Simulation summary

v2-sregTM gives Mn replacing Cu in theta-Al₂Cu (12.5% Mn) a N(E) within ~0.4 eV of EF of 0.396 states/eV per atom, a spin polarisation in the vicinity of the Fermi level of -6.29 %, a total magnetic moment per cell of 2.198 μ_B and a maximum spin magnetic moment on a single atom of 2.222 μ_B.
r²SCAN predicts that Bi replacing Si in Cu2 Ge1 La1 Si1 (I4mm) (1 in 5) has a unit cell dimension a of 4.229 Å, a cell parameter along the c axis of 10.17 Å, an average nearest-neighbor distance at the 5-coordinate dopant site of 2.744 Å and a relative change in volume per atom of 3.684 %.
r²SCAN predicts that Zr replacing Hf in Cr3 Hf2 W1 (R3̄m) (25% Zr) has a unit cell dimension a of 5.075 Å, a cell parameter along the c axis of 12.61 Å, an average nearest-neighbor distance at the 16-coordinate dopant site of 3.027 Å and a relative change in volume per atom of 0.557 %.
PBEsol+DMFT gives Ni2BiSbAsP (P21) a maximum dynamically screened moment of a d shell in the paramagnetic state of 0.037 μ_B, a largest instantaneous d-shell moment m_inst of 1.018 μ_B and a quasiparticle mass renormalization of 1.101.